First-principles data

Q: What does r2SCAN+rVV10 give for the band of the bend of CH bonded to two C and Hf (mixed with the C-C stretch of CH bonded to two C and Hf; the 3rd highest in wavenumber of 6 such; 4 modes per cell) at the reacting site after the step O-H* + HfCp2Cl2 → O-Hf(C5H5)2Cl* + HCl on α-cristobalite SiO2(101) with 4.9 single silanols per nm² (1.6 nm² cell) (remark: the product may have lower forms)?
A: The share of the named motion in the band is 79 %.